DFT results

DFT (r2SCAN) gives Mg3MnS4 (space group P2/c, no. 13) a largest local spin moment inside an integration sphere of 4.38 μ_B.

DFT (r2SCAN) gives LuMn2Ge2 (space group I4/mmm, no. 139) a D(EF) of 0.62 per eV per atom.

r²SCAN+rVV10 gives K5CuSb2 (space group R-3m, no. 166) a basal-plane hole effective mass of 3.7 mₑ and a mh* along c of 2.3 mₑ.

DFT (r2SCAN) predicts that DyHg3 (space group P63/mmc, no. 194) has a mean Dy Bader volume of 17.2 Å3 and a mean Hg Bader volume of 25.2 Å3.

DFT (r2SCAN) predicts that SmCrB4 (space group Pbam, no. 55) has an electric field gradient Vzz at Cr of 2.53 ×10²¹ V/m², an EFG asymmetry (Cr) of 0.45, a Cr quadrupolar coupling constant CQ (absolute value) of 9.18 MHz and a Cr NQR frequency ν_NQR (highest line) of 4.74 MHz.

DFT (r2SCAN) predicts that Fe3Co2Al3 (space group R3m, no. 160) has a logarithmic derivative of the magnetic moment with respect to volume of 2.17 and a bulk modulus (K) of 156 GPa.

hybrid DFT (HSE06) gives Sr2ScF7 (space group P21/c) a computed band-gap energy of 9.01 eV.

DFT (r2SCAN) predicts that LaMg2Al2 (space group I4/mmm, no. 139) has a D(EF) of 0.32 per eV per atom.

r²SCAN+rVV10 predicts that Cs2PtI4Br2 (space group I4/mmm) has an electric field gradient Vzz at Cs of -0.78 ×10²¹ V/m², an EFG asymmetry (Cs) of 0.00, a Cs quadrupolar coupling constant CQ (absolute value) of 0.064 MHz, a Cs NQR frequency ν_NQR (highest line) of 0.014 MHz, an electric field gradient Vzz at I of 82.2 ×10²¹ V/m² and an EFG asymmetry (I) of 0.02.

r²SCAN+rVV10 gives MnSn2Te4 (space group C2/m, no. 12) a volume of 30.0 Å³ per atom.

DFT (r2SCAN) gives Ta5Ru6Cu (space group Immm) an electric field gradient Vzz at Cu of -0.36 ×10²¹ V/m², an EFG asymmetry (Cu) of 0.48, a Cu quadrupolar coupling constant CQ (absolute value) of 1.90 MHz and a Cu NQR frequency ν_NQR (highest line) of 0.983 MHz.

DFT (r2SCAN) predicts that HfTiNbAu (space group P4mm, no. 99) has a nearest-neighbour bond length d(Ti–Nb) of 2.79 Å, a nearest-neighbour bond length d(Ti–Au) of 2.88 Å and a nearest-neighbour bond length d(Hf–Nb) of 2.91 Å.